formula  case  functional  remark  result
graphite(0001)  one impact of a neutral 48 eV Ar atom, incident along the normal, aimed at a point 0.1 Å from the middle of the widest gap between the top atoms, on a line that passes 1.32 Å from C at the top and 1.36 Å from C at the top, slab at 0 K  r²SCAN molecular dynamics  one trajectory, not a mean  deepest penetration of the argon projectile beneath the uppermost slab atom (negative if it stays above that atom) -0.21 Å; closest approach d$_{min}$ of the incident particle to any C atom 1.73 Å; largest kinetic energy acquired by a recoiling C atom of the target 3.67 eV
monoclinic gallia  H–Be defect pair ($\mathrm{H_{i}}$–$\mathrm{Be_{Ga}}$), charge +1, at a 4-fold site of Ga, C1 symmetry, local vibrational mode: the highest of 3, mainly a stretch of O-H  r²SCAN  a nearby empty level may soften the modes too much  ν$_{anh}$(0→1) of the uncoupled mode 3477 cm⁻¹; first-overtone band position including anharmonicity 6777 cm⁻¹; anharmonic fundamental ν$_{01}$ after H → D isotopic substitution 2563 cm⁻¹; anharmonic isotopic frequency ratio ν_H/ν$_D$ 1.357; relative anharmonic shift from the harmonic wavenumber -4.7 %
bare W(110)  pyrrole adsorbed, 1.13 nm² cell  transition-state theory on r²SCAN+rVV10  -  k$_B$ T² d ln k$_{des}$/dT for molecular desorption at 250 °C 2.72 eV; log10 of the prefactor of molecular desorption in s⁻¹ at 250 °C 18.7; base-10 logarithm of the rate constant for desorption of the intact molecule in s⁻¹ at 150 °C -13.8; base-10 logarithm of the rate constant for desorption of the intact molecule in s⁻¹ at 250 °C -7.6; base-10 logarithm of the rate constant for desorption of the intact molecule in s⁻¹ at 350 °C -3.4; base-10 logarithm of the rate constant for desorption of the intact molecule in s⁻¹ at 450 °C -0.4
*Al(CH3)2Cl2 + *RuCl3 → *Ru(CH3)Cl3 + *Al(CH3)Cl2 on Al-terminated RuAl(100)  -  harmonic transition-state theory on r²SCAN+rVV10//rev-vdW-DF2  the same calculation in rev-vdW-DF2 missed its lab check on barriers; the barrier may be far too high, as the path may not begin at the reactant's lowest pose; only an estimate, as no saddle converged  300 °C reverse rate constant per site at unit coverages, log10(k/s⁻¹) -0.5
the gas-phase reaction Si(OMe)3(OSiH3) → Si(OMe)2(OSiH3) + OMe  -  PBE0-D3(BJ)  -  Si-O bond distance to the departing ligand in the reactant complex 1.626 Å; total Wiberg-Mayer bond order to the leaving ligand 0.76; relaxed force constant (1/compliance constant) of the scissile bond 489 N/m; net Bader charge on the leaving group in the reactant -0.82 e; vertical electronic dissociation energy (unrelaxed fragments) 513 kJ/mol
Ir(CH$_2$CHCCH$_2$)(ads) → Ir(ads) + CH$_2$CHCCH$_2$(ads) on Ir(111)  -  rev-vdW-DF2  -  d(Ir–C) at the transition state for the bond being cleaved 2.56 Å; magnitude of the imaginary vibrational wavenumber at the saddle point, slab kept rigid 129 cm⁻¹; Q$_{ads}$^TS (Bader, net) -0.35 e; zero-point energy contribution to the forward activation barrier -0.02 eV
gas-phase dissociative ionization e⁻ + InMe(OSiMe3) → InMe⁺ + OSiMe3 + 2 e⁻  -  B2GP-PLYP-D3(BJ)//ωB97X-D3(BJ)  not checked against measurements  thermodynamic energy threshold E$_{thr}$ at 0 K 10.07 eV
gaseous CrOCl3⁻  triplet, anion of: trichlorooxochromium  ωB97X-D3(BJ)  -  E$_{ZPE}$ 0.193 eV; smallest harmonic wavenumber 102 cm⁻¹; harmonic wavenumber of the highest-frequency mode 1102 cm⁻¹
amorphous oxide with a metal composition of In:Ga:Zn = 2:3:1  In atom (with a share of the trapped electrons; neighbours O at 2.11, 2.16 and 2.21 Å; nearest metal Ga at 2.68 Å; 3.5 Å from the defect) at interstitial H (charge -1; as a hydroxyl; nearest metals Ga at 2.4 Å, In at 2.6 Å, Ga at 2.6 Å, In at 3.0 Å and Zn at 3.1 Å)  HSE06 ΔSCF on r²SCAN geometries  not checked against measurements; a learned potential made the glass; metals trap two of the electrons, and in HSE06 such forms are almost never as stable as charge +1; without the cell's charged background, about 0.2 eV higher per unit of positive charge  In 3d core-level binding energy shift relative to the In average in the defect-free film -0.38 eV
amorphous In-Ga-Zn oxide (In:Ga:Zn = 5:1:6)  O atom (bonded to 1 In and 3 Zn; 3.38 Å from the defect) at an O vacancy (charge +2; the missing O was bonded to 1 In, 1 Ga and 2 Zn; nearest metals In at 2.2 Å, Zn at 2.6 Å, Zn at 2.8 Å, Ga at 2.9 Å and Zn at 3.0 Å)  r²SCAN  not checked against measurements; a learned potential made the glass; the structure isn't a minimum in HSE06; without the cell's charged background, about 0.2 eV higher per unit of positive charge; with the core hole its sign may differ  ΔE$_B$(O 1s, initial state) with respect to the pristine-film O average 0.17 eV; O 1s BE shift (initial state only, same atom, defective minus pristine) 0.19 eV
m-hafnium dioxide  Tc incorporated on the Hf sublattice, net magnetization 3 μB (q = 0), 2 μB (q = -1)  r²SCAN + one-dimensional multiphonon theory with HSE06 coupling  depends on where the coupling is taken; such values missed their lab check badly, and real capture can be far faster  direct nonradiative multiphonon electron capture cross section at T = 300 K, initial charge state 0 6.8e-15 cm²
the gas-phase ion-pair formation e⁻ + ReO3(OMe) → ReO3⁻ + OCH3⁺ (rearranged) + e⁻  -  ωB97M-V//ωB97X-D3(BJ)  not checked against measurements  thermodynamic energy threshold E$_{thr}$ at 0 K 7.63 eV
dissociation of adsorbed CHNH into adsorbed HCN and an adsorbed H atom on Ni-terminated δ-Ni$_2$Si(100) (axes b < a < c)  -  rev-vdW-DF2  -  d(N–H) at the transition state for the bond being cleaved 1.39 Å; magnitude of the imaginary vibrational wavenumber at the saddle point, slab kept rigid 1149 cm⁻¹; Q$_{ads}$^TS (Bader, net) -0.39 e; zero-point energy contribution to the forward activation barrier -0.22 eV
gas-phase dissociation ZnMe(dmae)⁺ (rearranged) → ZnMe + dmae⁺ (rearranged)  dmae: 2-dimethylaminoethoxo  ωB97M-V//ωB97X-D3(BJ)  not checked against measurements  ΔE$_{diss}$(0 K) 1.37 eV
initially bare Cu(100), after adsorbing 15.8 Br per nm²  removal of one surface atom as Cu(g), 1.01 nm² cell  rev-vdW-DF2//r²SCAN+rVV10  not checked against measurements; a rebuilt layer, which a real surface needn't reach; an upper bound  ΔE$_{removal}$ at the most favorable site found, with any ligands drawn from the surface 3.51 eV
amorphous oxide with a metal composition of In:Ga:Zn = 2:1:2  O atom (bonded to 1 In and 3 Zn at 1.99 to 2.20 Å), pristine, quenched model 1  HSE06 on r²SCAN geometries  such values missed their lab check; a learned potential made the glass  C_Q(¹⁷O) -1.56 MHz